Computed values

| crystal | symmetry | method | result |
|---|---|---|---|
| W2La2O9 | P-1 | r²SCAN shifted to the HSE06 gap | static refractive index n(0) 2.13; ε_inf 4.55; refractive index at a wavelength of 589 nm 2.19; Δn(λ → ∞) 0.133; birefringence at 589 nm 0.154; Abbe no. 30 |
| C6H5O3PSn (tin(II) phenylphosphonate) | Cc | r²SCAN+rVV10 shifted to the HSE06 gap | static refractive index n(0) 1.82; ε_inf 3.33; refractive index at a wavelength of 589 nm 1.87; Δn(λ → ∞) 0.156; birefringence at 589 nm 0.173; Abbe no. 24 |
| Bi2ScRb3 | Ibam | r²SCAN+rVV10 shifted to the HSE06 gap | static refractive index n(0) 2.62; ε_inf 6.86; refractive index at a wavelength of 589 nm 3.28; Δn(λ → ∞) 0.220; birefringence at 589 nm 0.343; direct absorption edge (α = 1 μm⁻¹) 1.56 eV |
| C4H16B2N2 | P-1 | r²SCAN+rVV10 shifted to the HSE06 gap | static refractive index n(0) 1.57; ε_inf 2.45; refractive index at a wavelength of 589 nm 1.58; Δn(λ → ∞) 0.010; birefringence at 589 nm 0.010; Abbe no. 67 |
| Rb4U3NbO12 | Im-3m | r²SCAN+U shifted to the HSE06 gap | static refractive index n(0) 2.10; ε_inf 4.40; refractive index at a wavelength of 589 nm 2.16; Abbe no. 23; direct absorption edge (α = 1 μm⁻¹) 4.60 eV; calculated onset–gap separation (E_onset − E_gap) 0.96 eV |
| PdCrSbO6 | P42nm | r²SCAN+U shifted to the HSE06 gap | static refractive index n(0) 2.48; ε_inf 6.14; refractive index at a wavelength of 589 nm 2.68; Δn(λ → ∞) 0.188; birefringence at 589 nm 0.185; direct absorption edge (α = 1 μm⁻¹) 2.53 eV |
| double antiperovskite Na6OSI2 | - | r²SCAN shifted to the HSE06 gap | static refractive index n(0) 1.83; ε_inf 3.34; refractive index at a wavelength of 589 nm 1.89; Abbe no. 18; direct absorption edge (α = 1 μm⁻¹) 3.47 eV; calculated onset–gap separation (E_onset − E_gap) 0.02 eV |
| NaFeBr3 | Ama2 | r²SCAN+U+rVV10 shifted to the HSE06 gap | static refractive index n(0) 1.75; ε_inf 3.05; refractive index at a wavelength of 589 nm 1.79; Δn(λ → ∞) 0.035; birefringence at 589 nm 0.040; Abbe no. 28 |
| SrCa3La2Sb2O12 | P1 | r²SCAN shifted to the HSE06 gap | static refractive index n(0) 1.90; ε_inf 3.59; refractive index at a wavelength of 589 nm 1.92; Δn(λ → ∞) 0.024; birefringence at 589 nm 0.025; Abbe no. 46 |
| triclinic disilver dimolybdate | - | r²SCAN shifted to the HSE06 gap | static refractive index n(0) 2.36; ε_inf 5.59; refractive index at a wavelength of 589 nm 2.50; Δn(λ → ∞) 0.096; birefringence at 589 nm 0.133; Abbe no. 12 |
| CeI2Br6 | C2/c | r²SCAN+rVV10 shifted to the HSE06 gap | static refractive index n(0) 2.23; ε_inf 4.96; refractive index at a wavelength of 589 nm 2.24; Δn(λ → ∞) 0.339; birefringence at 589 nm 0.475; direct absorption edge (α = 1 μm⁻¹) 1.18 eV |
| TaK2Br6 | P2_1/c | r²SCAN+rVV10 shifted to the HSE06 gap | static refractive index n(0) 2.05; ε_inf 4.22; refractive index at a wavelength of 589 nm 1.86; Δn(λ → ∞) 0.063; birefringence at 589 nm 0.052; direct absorption edge (α = 1 μm⁻¹) 1.33 eV |